Computed values

| Formula | Case | Theory | Remark | Energy of the switched state referenced to the as-built state, dopants staying on the same sites [meV per formula unit] | Half the switched polarization along c [μC/cm²] |
|---|---|---|---|---|---|
| HfO2 (polar orthorhombic, No. 29) doped with Sc on 6.25% of cation sites and H on 3.12% of anion sites | stress-free cell, one SQS of composition Hf30Sc2O62H2, uniform +P to -P reversal, polar ↔ spacer layers | DFT (LDA) | not checked against measurements | 20.1 | 55.2 |
| polar orthorhombic Hf0.5Zr0.5O2 (space group 29) with cation-site Mg at 3.12% and compensating O vacancies on 1.56% of the O sublattice | (001)-oriented film at +3% epitaxial strain, biaxial, one Zr16Hf15MgO63 special quasirandom structure, uniform switching through the t-phase | r2SCAN+rVV10 | not checked against measurements; the tetragonal structure is no minimum here, so the path may pass by others | 9.9 | 37.5 |